Calculated properties

Mg2SnZnO4 [Cmmm] by r²SCAN+rVV10 (remark: doubtful: it includes the strain energy of another functional's geometry) -> heat of formation -1.96 eV/atom
monoclinic ZrSi$_{2}$GeO$_{8}$ [#10] by DFT (LDA) (remark: doubtful: it includes the strain energy of another functional's geometry) -> heat of formation -2.87 eV/atom
tetragonal SrTiO$_{3}$ [#140] by rSCAN (remark: doubtful: it includes the strain energy of another functional's geometry) -> heat of formation -3.49 eV/atom; vs lab value: SrTiO3 (Pm-3m): formation enthalpy -1680.7 kJ/mol, or -3.4839 eV/atom (298 K)
HfZr2TiO8 [C222] by WC -> heat of formation -3.48 eV/atom
orthorhombic Ta$_{2}$Nb$_{2}$AsP$_{3}$ [#25] by DFT-r2SCAN -> heat of formation -0.97 eV/atom
trigonal HfSeTe [#156] by PBE+D3(BJ) -> heat of formation -1.07 eV/atom
orthorhombic ordered NiGe$_{0.5}$Si$_{0.5}$ [#31] by DFT-PBE -> heat of formation -0.40 eV/atom
InGa2Te3, sheet by DFT-r2SCAN -> heat of formation -0.43 eV/atom